Calculated properties

crystal	symmetry	system	theory	formation energy [eV]
CdZn3Se4	P-43m	neutral missing Se atom (VSe), under selenium-rich conditions	HSE06 hybrid DFT	3.5
Bi14Mo5O36	C2	neutral missing O atom (VO), under oxygen-rich conditions	r2SCAN meta-GGA	3.4
NaSrBi2	P4/mmm	neutral missing Bi atom (VBi), under bismuth-rich conditions	r2SCAN+rVV10	1.3
Sc2GaTe	Cmcm	neutral Ga vacancy, Ga-rich	r2SCAN meta-GGA	2.8
BaTi4O9	Pmmn	neutral missing O atom (VO), under oxygen-rich conditions	r2SCAN meta-GGA	5.5
Ag4SiO4	P4_2/n	neutral missing O atom (VO), under oxygen-rich conditions	HSE06 hybrid DFT	3.2
BaAu2Sb2	P21/m	neutral Au vacancy, Au-rich	r2SCAN meta-GGA	0.4
Cr(SO4)F	C2/c	neutral missing O atom (VO), under oxygen-rich conditions	r2SCAN+U	3.3
Cu2BeGeSe4	I-42m	neutral missing Se atom (VSe), under selenium-rich conditions	r2SCAN meta-GGA	2.1
Sc2TiO5	Cmc21	neutral Sc vacancy, Sc-rich	r2SCAN meta-GGA	12.5
wurtzite GaN	P63mc	neutral N vacancy, N-rich	r2SCAN meta-GGA	4.0
Ti2SiN	P6_3/mmc	neutral missing N atom (VN), under nitrogen-rich conditions	r2SCAN meta-GGA	4.2